{"compound": "TlRbH2Cl4", "space_group": "#97", "method": "r²SCAN+SOC", "r2SCAN E_g w/ SOC [eV]": 3.97}
{"compound": "C8H9N5O2S", "space_group": "#2", "method": "r²SCAN+SOC", "r2SCAN E_g w/ SOC [eV]": 3.81}
{"compound": "InOF", "space_group": "Fddd", "method": "r²SCAN+SOC", "r2SCAN E_g w/ SOC [eV]": 2.14}
{"compound": "gallium(II) oxide", "space_group": "#92", "method": "r²SCAN+SOC", "r2SCAN E_g w/ SOC [eV]": 4.08}